formula, symmetry, functional, result
orthorhombic CrVO4, -, r2SCAN+U, energy offset ΔE to the next same-spin valence band 0.18 eV
K3AgMg2F9, "C2/m, no. 12", r2SCAN meta-GGA, energy offset ΔE to the next same-spin valence band 0.37 eV
Cs4La3PuS8, R-3m, r2SCAN+rVV10, energy offset ΔE to the next same-spin valence band 0.12 eV; energy distance to the opposite-spin VBM 1.52 eV
K3Cr3TiO8, "R-3m, no. 166", r2SCAN+U, energy offset ΔE to the next same-spin valence band 0.05 eV
La2CoRuO8, "P-1, no. 2", r2SCAN+U, energy offset ΔE to the next same-spin valence band 0.11 eV
FeF3, "P6/mmm, no. 191", r2SCAN+U, energy offset ΔE to the next same-spin valence band 0.08 eV
C16H14CoN4O2S2, "P-1, no. 2", r2SCAN+rVV10, energy offset ΔE to the next same-spin valence band 0.03 eV
FeRuO4, "I41md, no. 109", r2SCAN+U, energy offset ΔE to the next same-spin valence band 0.31 eV
Na2LiNi3O6, "P-1, no. 2", r2SCAN+U, energy offset ΔE to the next same-spin valence band 0.09 eV
Cs3AgCo2Br8, "P-3m1, no. 164", r2SCAN+U+rVV10, energy offset ΔE to the next same-spin valence band 0.15 eV
NdCrO3, "Pnma, no. 62", r2SCAN+U, energy offset ΔE to the next same-spin valence band 0.00 eV
Sr2YF8, P-1, r2SCAN meta-GGA, energy offset ΔE to the next same-spin valence band 0.00 eV
Rb2Sc2NpTe6, C2/m, r2SCAN+rVV10, energy offset ΔE to the next same-spin valence band 0.00 eV
Ag3MnSc3S8, "R-3m, no. 166", r2SCAN meta-GGA, energy offset ΔE to the next same-spin valence band 0.00 eV
AuPuBr4, "C2/c, no. 15", r2SCAN+rVV10, energy offset ΔE to the next same-spin valence band 0.00 eV
NiV2Se4, "P-3m1, no. 164", r2SCAN+rVV10, energy offset ΔE to the next same-spin valence band 0.00 eV
Cs2Pa3PuO12, "R-3m, no. 166", r2SCAN meta-GGA, energy offset ΔE to the next same-spin valence band 0.00 eV
Ni7(TeO3)6Cl2, "R-3, no. 148", r2SCAN+U, energy offset ΔE to the next same-spin valence band 0.05 eV
scheelite-type KOsO4, -, r2SCAN meta-GGA, energy offset ΔE to the next same-spin valence band 2.95 eV
Na4Ce3NdS8, "R-3m, no. 166", r2SCAN meta-GGA, energy offset ΔE to the next same-spin valence band 0.00 eV; energy distance to the opposite-spin VBM 0.04 eV
CaMnPa2O8, "Cmmm, no. 65", r2SCAN meta-GGA, energy offset ΔE to the next same-spin valence band 0.07 eV
CrTi2O5, "P-1, no. 2", r2SCAN+U, energy offset ΔE to the next same-spin valence band 0.17 eV
KMnVTe3, "P21/m, no. 11", r2SCAN+rVV10, energy offset ΔE to the next same-spin valence band 0.10 eV
Bi2FeTiO6, Pm, r2SCAN+U, energy offset ΔE to the next same-spin valence band 1.24 eV